Computed values

Within r²SCAN, monoclinic ordered Sn0.25Si0.75 (Cm, No. 8) is found to have a theoretical density of 3.79 g cm⁻³, an energy above the lowest-energy combination of other phases of 63 meV/atom, an energy of cohesion of 4.25 eV/atom and a DOS(EF) of 0.11 per eV per atom. monoclinic FeGaAl (Cm, No. 8) was studied in r²SCAN, where its formation energy from the elements equals -0.08 eV/atom. orthorhombic NbPtGe (Pnma, No. 62) was studied in r²SCAN, where its theoretical density equals 12.45 g cm⁻³, its energy above the lowest-energy combination of other phases equals -9 meV/atom, its energy of cohesion equals 5.91 eV/atom and its DOS(EF) equals 0.53 per eV per atom. Within r²SCAN, the rhombohedral Rb6Ba2CaI12(11-20) surface (R-3, No. 148) is found to have a surface energy per unit area of 0.11 J m-2. Within r²SCAN, triclinic YZn2MoO6 (P-1, No. 2) is found to have a calculated VBM–CBM gap of 1.24 eV. triclinic MgSc2WTe6 (P1, No. 1) was studied in r2SCAN+rVV10, where its theoretical density equals 6.03 g cm⁻³, its energy above the lowest-energy combination of other phases equals 51 meV/atom, its energy of cohesion equals 4.28 eV/atom and its DOS(EF) equals 0.13 per eV per atom. Within r²SCAN, the (102) surface of FeB-type MnB (Pnma) is found to have a vacuum work function of 4.60 eV. orthorhombic Ti3Ni2B6 (Cmmm, No. 65) was studied in r²SCAN, where its G-modulus equals 138 GPa and its modulus of elasticity equals 344 GPa. Within r2SCAN+rVV10, tetragonal CoIr2S5 (I-4, No. 82) (remark: the magnetic order is undecided) is found to have a magnetic moment per atom of 0.15 μ_B/atom. the rhombohedral BeMoN2(10-14) surface (R3m, No. 160) was studied in r²SCAN (remark: may be polar), where its surface energy per unit area equals 2.66 J m-2. Within r²SCAN, the tetragonal LuCo4Ge2(100) surface (P42/mnm, No. 136) is found to have a surface energy per unit area of 1.82 J m-2. Within r2SCAN+DMFT at 600 K with a fixed double counting, paramagnetic, trigonal ZrTi2Fe2Rh3Sn3 (P3m1, No. 156) is found to have a gap in the paramagnetic DMFT spectral function of 0.0 eV, a maximum DMFT instantaneous local moment √⟨m_z²⟩ of 1.87 μ_B and a DMFT long-time local moment along one axis in the paramagnetic state, maximum over sites of 0.98 μ_B. cubic TlGaSn7 (P-43m, No. 215) was studied in r2SCAN+rVV10, where its theoretical density equals 6.25 g cm⁻³, its energy above the lowest-energy combination of other phases equals 105 meV/atom, its energy of cohesion equals 3.19 eV/atom and its DOS(EF) equals 0.08 per eV per atom. Within r2SCAN+rVV10, GaAl2MoTe6 (P1) is found to have a theoretical density of 5.22 g cm⁻³, an energy above the lowest-energy combination of other phases of 46 meV/atom and an energy of cohesion of 3.55 eV/atom. Within r2SCAN+rVV10, CoIn2Te4 (P-3m1) (remark: the magnetic order is undecided) is found to have a largest local moment of 1.28 μ_B, a magnetisation μ0M of 0.05 T, a magnitude of the spin polarization at the Fermi level of 100 % and an energy of the lowest non-ferromagnetic order relative to the ferromagnetic state of 1 meV per magnetic atom. Within r²SCAN, the monoclinic Tl2RaGeTe4(110) surface (P21/c, No. 14) is found to have a surface energy per unit area of 0.20 J m-2.